DFT results

We ran r²SCAN on monoclinic AgRa2O3 (space group C2/m, #12) and found that its calculated density is 8.53 g/cc, its ΔE vs. competing phases is -57 meV atom⁻¹ and its energy of cohesion is 4.29 eV/atom. We ran r²SCAN+U+rVV10 on Cs2MnPdCl6 (space group P4/mmm) and found that its volume per atom is 25.5 A^3/atom. When tetragonal Cu3MnCaGe3 (space group P4/nmm, #129) is calculated with r²SCAN+rVV10, the formation enthalpy is -0.28 eV/atom. When orthorhombic Zr3Si2B4 (space group Immm, #71) is calculated with GGA-PBE, the formation enthalpy is -0.71 eV/atom. We ran r²SCAN+U on monoclinic barium cerium niobate (Ba2CeNbO6) (space group C2/m, #12) and found that its calculated density is 6.27 g/cc and its ΔE vs. competing phases is -31 meV atom⁻¹. We ran r²SCAN on orthorhombic Sn3In2NbCs3 (space group Cmcm, #63) and found that its magnetic moment per atom is 0.00 Bohr magnetons per atom. When tetragonal CrSrF4 (space group P4/mmm, #123) is calculated with r²SCAN+U, the formation enthalpy is -3.41 eV/atom. We ran r²SCAN on orthorhombic Ni5Sr3Li2N4 (space group Immm, #71) and found that its calculated density is 4.54 g/cc, its ΔE vs. competing phases is 7 meV atom⁻¹, its energy of cohesion is 4.17 eV/atom and its DOS at E_F is 0.46 per eV per atom.